DD-RSH-CAM gives an arsenic atom occupying a nitrogen lattice site (As_N) in Al7GaN8 in Cm (ordered alloy, substitution at a 2a site surrounded by 3 aluminum and 1 gallium atoms, on average 1.91 Å away) a (+/0) CTL above the VBM of 1.71 eV and a (+/0) CTL below the CBM of 4.27 eV.
transition-state theory with Eckart tunneling on ωB97M-V//ωB97X-D3(BJ) predicts that the gas-phase insertion MoO2Br2 + SiH2 → MoO2(SiH2Br)Br (remark: this method missed its lab check on rates; in ωB97M-V at 300 °C it's limited by collisions, so only an upper bound; overstated, as the saddle lies below the reactants; may be far slower at low pressure) has a log10 k at 100 °C (high-pressure limit, k in cm³ molecule⁻¹ s⁻¹) of -9.4, a log10 k at 200 °C (high-pressure limit, k in cm³ molecule⁻¹ s⁻¹) of -9.3, a log10 k at 300 °C (high-pressure limit, k in cm³ molecule⁻¹ s⁻¹) of -9.3 and a log10 k at 400 °C (high-pressure limit, k in cm³ molecule⁻¹ s⁻¹) of -9.2.
r2SCAN+rVV10//rev-vdW-DF2 gives CH3CHCH2(ads) on hex. MoSi2(10-11) (Si-term.) (remark: the same calculation in rev-vdW-DF2 missed its lab check) a binding energy to the surface (negative if bound) of -1.63 eV and a formation energy referenced to gas-phase CH4 and H2 of 1.54 eV.
PW6B95-D3(BJ)//ωB97X-D3(BJ) predicts that the gas-phase reaction Ru(C2H5)Cp(CO) + Si(OH)(CH3)(OSiH3)2 → RuH(OSi(CH3)(OSiH3)2)(C2H5)Cp(CO) (second reactant: a molecular model of a silanol beside a methyl; surface modeled: a low-k organosilicate) (remark: not checked against measurements; a species has a lower, rearranged form) has a ΔH_rxn at 298 K of 24.7 kJ/mol.
HSE06 predicts that a pair made of sulfur at a substitutional site and a vacancy (S_Si–v_Si) in Si (total spin moment of 0 μB in the 0 charge state and 1 μB in the -1 charge state) (remark: the spin is unsure) has a total mass-weighted distortion ΔQ (0/-1) of 3.69 amu^½ Å and a maximum atomic displacement between charge states 0 and -1 of 0.38 angstrom.
HSE06 predicts that monoclinic (P21/c) ZrO2 with Sr on 6.25% of the cation sites and Mo on 6.25% of the cation sites (stress-free, one quasi-random Zr28Sr2Mo2O64 cell) (remark: not checked against measurements) has a min(a_pc, b_pc, c_pc) of 5.178 angstrom, an intermediate pseudocubic lattice parameter of 5.180 angstrom and a longest edge of the pseudocubic cell of 5.415 angstrom.
DD-r2SCAN gives a germanium atom occupying a nitrogen lattice site (Ge_N) in GaN (net magnetization 0 μB (q = +5), 1 μB (q = +4), metastable geometry for q = +5) (remark: it has rearranged away from the named sites; the same atoms are lower as another defect; one charge is never the lowest (negative U); an unsure charge correction; such values missed their lab check) a vertical emission energy for recombination of a conduction band electron with the defect in charge state +5 of 2.88 eV and a vertical excitation energy from the VBM to the defect level, initial charge state +5 of 0.81 eV.
ωB97M-V/SMD//B3LYP-D4 gives aqueous-phase scission of the germanium–oxygen bond in GeCl2(OH)-OGeH3 (a molecular model for GeO2) by the OH⁻ ion (3 additional explicit water molecules, 1 M etchant, associative mechanism) (remark: this method missed its lab check) a G(INT3, adduct) − G(separated reactants) at 25 °C of -34.6 kJ/mol, a ΔG‡ of TS4 (Ge–O bond scission) measured from the separated reactants at 25 °C of -27.4 kJ/mol and a ΔG(separated reactants → product complex) at 25 °C of -64.8 kJ/mol.
ωB97M(2)//PBE0-D3(BJ) gives the gas-phase reaction SnMe3(iBu) → SnHMe3 + Me2C=CH2 (remark: not checked against measurements) a ΔH^‡(298 K), single step of 299.7 kJ/mol.
r2SCAN + transition-state theory gives hydrogen-occupied oxygen vacancy (one H) in a-In-Ga-Zn-O, metal atomic ratio In:Ga:Zn = 5:1:3 (site-averaged value) (remark: a learned potential made the glass; not checked against measurements; in r2SCAN it would probably ionise first at some sites) a common logarithm of the jump frequency in s⁻¹ for the lowest-barrier H migration step among metal cations, charge state +1, at 100 °C of -10.6, a common logarithm of the jump frequency in s⁻¹ for the lowest-barrier H migration step among metal cations, charge state +1, at 250 °C of -3.8 and a common logarithm of the jump frequency in s⁻¹ for the lowest-barrier H migration step among metal cations, charge state +1, at 400 °C of 0.1.
HSE06 predicts that a germanium atom occupying a hafnium lattice site (Ge_Hf) in ZrHfO4 in Pc (ordered alloy, lowest-energy configuration for each charge state) (remark: not checked against measurements) has a (+/0) CTL above the VBM of 0.67 eV, a pressure coefficient of the energy separation from the VBM up to the (+1/0) level of -8 meV/GPa and a rate of change with pressure of E_C − E_T for the (+1/0) level of 19 meV/GPa.
r2SCAN+rVV10 predicts that the ligand transfer F* + TiCl4 → Cl* + TiFCl3, which hands Cl to the added Zr atom (originally bonded to 6 F) on β-ZrF4(100) with one added ZrF4 unit (1.54 nm² cell) (remark: not checked against measurements) has an adsorption energy before reaction (negative if bound) of -1.16 eV, an E_rxn, isolated reactants to isolated products of 0.06 eV, an energy of reaction from the isolated reactants to the adsorbed products, without desorption of -0.97 eV and a desorption energy of the volatile product of 1.04 eV.
HISS predicts that a carbon interstitial defect (C_i) in α-Al2O3 in R-3c (total spin moment of 1 μB in the +3 charge state and 0 μB in the +2 charge state) (remark: the same atoms are lower as another defect; such values missed their lab check) has a structural relaxation energy of the q = +3 state from the atomic positions of the q = +2 state of 2.65 eV, a mean number of phonons emitted (Huang–Rhys factor) on relaxing in charge state +3 from the charge +2 geometry of 56, an effective phonon energy ħΩ in charge state +3, along the +3/+2 configuration coordinate of 43 meV, a structural relaxation energy of the q = +2 state from the atomic positions of the q = +3 state of 2.92 eV, a mean number of phonons emitted (Huang–Rhys factor) on relaxing in charge state +2 from the charge +3 geometry of 48 and an effective phonon energy ħΩ in charge state +2, along the +3/+2 configuration coordinate of 56 meV.
HSE06 on r2SCAN geometries predicts that the (111) CTB in AlAs in F-43m (rotational twin, 2% biaxial compressive strain in-plane, periodic images 36 Å apart) (remark: not checked against measurements; a shift away from the gap comes only from the repetition) has a calculated narrowing of the energy gap E_g of -0.044 eV, a valence band maximum relative to that of the perfect crystal of 0.012 eV and a conduction band minimum relative to that of the pristine bulk of 0.056 eV.
r2SCAN-D4/SMD//B3LYP-D4 predicts that H2PO4⁻-assisted hydrolysis of the Si–N bond in Si(NH2)3-NH2 (a silicon nitride cluster model) in aqueous solution (3 additional explicit water molecules, 1 M etchant, associative mechanism) (remark: this method missed its lab check; in ωB97M-V/SMD it lies below a neighboring minimum, so is no barrier from that side) has a fourth transition-state free energy with respect to infinitely separated reactants (hydrogen transfer, 25 °C) of -7.0 kJ/mol and a free energy of TS5 (2 H transfers) relative to isolated reactants at 25 °C of -25.5 kJ/mol.
LDA predicts that wurtzite Al0.67Sc0.33N with Ge on 12.5% of the cation sites and compensating vacancies on 4.17% of the cation sites (stress-free, one quasi-random Al24Sc16Ge6N48 cell, lowest unconstrained path found for polarization reversal in 48 formula units) (remark: not checked against measurements) has an energy barrier to polarisation reversal, ΔE_b of 42.4 meV per formula unit.